Computed values

Crystal; Symmetry; Functional; Bare plasma frequency ω_pl [eV]; rms band velocity at the Fermi level [×10⁵ m/s]; Electrical resistivity times electron MFP [×10⁻¹⁶ Ω m²]; Plasma frequency along the direction where it is lowest [eV]; Drude plasma energy (maximum over directions) [eV]; Product of bulk resistivity and mean free path (ρ_0λ) along the optimal axis [×10⁻¹⁶ Ω m²]
ThAsTe; P4/nmm; r²SCAN+rVV10; 4.42; 9.03; 23.6; 0.83; 5.38; 16.0
Sc2MgIr2; Immm; DFT (r2SCAN); 3.89; 4.55; 15.6; 3.39; 4.63; 11.2
YCo2Al; Pmma; DFT (r2SCAN); 3.17; 3.21; 18.0; 2.31; 3.71; 13.7
LaPd2PtGe; I4mm; DFT (r2SCAN); 3.82; 4.70; 16.6; 3.50; 4.39; 13.8
Sr3Pt3Ge; C2/m; DFT (r2SCAN); 2.80; 4.59; 30.6; 2.02; 3.57; 20.7
HfTaB2; Amm2; DFT (r2SCAN); 5.08; 6.32; 12.5; 3.64; 6.96; 6.93
Sc8RhIn3; P6_3mc; DFT (r2SCAN); 0.95; 1.98; 118; 0.77; 1.02; 104
Ca2Ag5Zn4; Immm; DFT (r2SCAN); 5.33; 8.08; 15.0; 4.17; 6.46; 11.3
dimolybdenum carbide; Pnnm; DFT (r2SCAN); 5.97; 5.47; 7.99; 5.17; 6.99; 6.01
VW2MnB4; Pmm2; DFT (r2SCAN); 4.25; 4.49; 13.3; 3.80; 4.60; 10.9
BaZr3Se6; P21/m; r²SCAN+rVV10; 1.13; 2.07; 87.2; 0.46; 1.76; 38.3
NaGe6As6; C2/m; DFT (r2SCAN); 2.50; 4.35; 37.0; 1.72; 3.28; 23.0
CaAg2Si2; P4/nmm; DFT (r2SCAN); 5.32; 7.58; 13.7; 4.87; 5.53; 12.6
TiAu4; I4/m; DFT (r2SCAN); 2.76; 3.67; 26.8; 2.16; 3.68; 14.3
Ti3PO; Cmcm; DFT (r2SCAN); 3.35; 3.12; 15.5; 2.33; 4.46; 10.3
Pd8SnGe2; C2/m; DFT (r2SCAN); 4.76; 5.96; 13.8; 3.81; 5.24; 11.8
Ni2Co3O8; P-1; r²SCAN+U; 0.43; 1.22; 362; 0.10; 0.59; 208
MgRu6Si5; Immm; DFT (r2SCAN); 5.60; 8.72; 14.4; 5.10; 5.87; 13.3
Sc3Au4Sn4; Immm; DFT (r2SCAN); 2.85; 4.78; 32.4; 2.13; 3.78; 21.7
Sc4CoAl3; P4/mmm; DFT (r2SCAN); 3.28; 4.55; 22.9; 2.72; 3.53; 20.2
La4As3Te; Pmmm; r²SCAN+rVV10; 3.15; 6.51; 33.0; 2.95; 3.32; 30.5
Cs2Cu2AuBr6; C2/m; r²SCAN+rVV10; 1.61; 3.92; 78.3; 0.08; 2.41; 35.3
Tl3AgMn2Se6; C2/m; DFT (r2SCAN); 2.92; 4.23; 26.5; 2.55; 3.41; 20.3
Nb2VC2; C2/m; DFT (r2SCAN); 3.78; 4.04; 14.9; 3.36; 4.24; 12.4
Sc3Ti2NbN6; C2/m; DFT (r2SCAN); 5.15; 5.51; 10.9; 4.82; 5.39; 10.1
Cr2Pd6Cu; Fmmm; DFT (r2SCAN); 3.03; 2.52; 16.0; 2.85; 3.35; 13.6
CsCdAmTe3; Cmcm; r²SCAN+rVV10; 1.33; 2.42; 73.3; 0.41; 2.03; 33.4
BaIrB; P4/nmm; r²SCAN+rVV10; 1.24; 2.57; 85.1; 1.09; 1.31; 78.6
La2AlGe2; C2/m; DFT (r2SCAN); 2.01; 3.58; 46.8; 1.81; 2.27; 37.0
Sr2Zn3In6; P-62m; DFT (r2SCAN); 3.31; 6.08; 29.5; 2.80; 4.14; 17.7
Pd3CuZn12; P4/mmm; DFT (r2SCAN); 7.96; 11.4; 9.13; 7.65; 8.11; 8.74
HfNbFeSi2; C2/m; DFT (r2SCAN); 1.91; 1.85; 26.8; 1.58; 2.13; 22.3